First-principles data

Task: estimate the r2SCAN result for trigonal Sn₃NbGa₂N₂ (P3m1, trigonal).
Answer: lowest optical phonon at the zone centre (negative if imaginary) -55.35 cm⁻¹

Q: What does r2SCAN+rVV10 give for monoclinic CdGe₂Br₆ (C2/m, monoclinic)?
A: The lowest optical phonon at the zone centre (negative if imaginary) is -25.51 cm⁻¹.

Q: What does r2SCAN give for orthorhombic TiCuZnGe (Pmmm, orthorhombic)?
A: The lowest optical phonon at the zone centre (negative if imaginary) is 125.1 cm⁻¹.

Q: What does PET-OMAD-S (machine-learned potential) give for trigonal BaCaCu₂Ag₂ (P3̄m1, trigonal)?
A: The lowest optical phonon at the zone centre (negative if imaginary) is 60.68 cm⁻¹.

Task: estimate the r2SCAN result for beta-zirconium monosilicide ((010)-plane biaxial strain: +3%).
Answer: lowest optical phonon at the zone centre (negative if imaginary) 136.4 cm⁻¹

Q: What does PBEsol give for rhombohedral ScYO₂ (R3̄m, rhombohedral) (keeping the LaYO₂ lattice)?
A: The lowest optical phonon at the zone centre (negative if imaginary) is -214.0 cm⁻¹.

Task: estimate the PBEsol result for rhombohedral CsRhTe₂ (R3̄m, rhombohedral).
Answer: lowest optical phonon at the zone centre (negative if imaginary) 53.91 cm⁻¹

Task: estimate the WC result for tetragonal MgLaPtGe₂ (I4̄m2, tetragonal).
Answer: lowest optical phonon at the zone centre (negative if imaginary) 70.49 cm⁻¹